Calculated properties

With r²SCAN+rVV10, we obtain for the reaction SiCl3CH3(g) → SiCl2CH3* + Cl* (dissociative adsorption; SiCl2CH3 goes to the C atom and Cl to the Si atom) at two bonded surface atoms (bare Si and bare C) on otherwise H-capped (11-20) surface of the 4H polytype of SiC (1.07 nm² supercell) (remark: charges from the smooth valence density) a total Bader charge of the atoms that came from the gas, at the transition state of -0.18 e and a summed Bader charge of the atoms from the gas phase in the adsorbed-product state of -0.16 e.

With r²SCAN+rVV10, we obtain for the reaction GaMe3 → GaMe2* + Me* (dissociative adsorption) on fully dehydroxylated α-quartz SiO₂(0001) surface terminated by siloxane bridges (1.44 nm² supercell) (remark: charges from the smooth valence density) a total Bader charge of the atoms that came from the gas, at the transition state of 0.12 e.

With r²SCAN+rVV10, we obtain for the etch step Br2(g) → Br (on 1 N and 1 Si) + Br (on 1 Si) (Br2 breaking its Br-Br bond) on clean (0001)-oriented β-Si₃N₄ surface (1.50 nm² surface cell) (remark: the surface is metastable, as it has a lower form; charges from the smooth valence density) a total Bader charge of the gas-derived atoms at the transition state of -0.07 e and a sum of the Bader charges of the atoms from the gas phase (products adsorbed) of -0.64 e.

With r²SCAN+rVV10, we obtain for the etch step COF2(g) → COF (on 1 As) + F (on 1 Ga) (COF2 breaking its C-F bond) on clean (110) facet of GaAs (1.35 nm² surface cell) (remark: the saddle covers only a later part of the step; charges from the smooth valence density) a total Bader charge of the gas-derived atoms at the transition state of -0.93 e.

Calculations on the reaction Si2H6(g) → SiH3* + SiH3* (dissociative adsorption; SiH3 goes to the In atom and SiH3 to the P atom) at two bonded surface atoms (bare In and bare P) on InP(110) (clean surface) (1.47 nm² supercell) with r²SCAN+rVV10 (remark: charges from the smooth valence density) yield a total Bader charge of the atoms that came from the gas (after the step, with any gaseous product gone) of 0.42 e.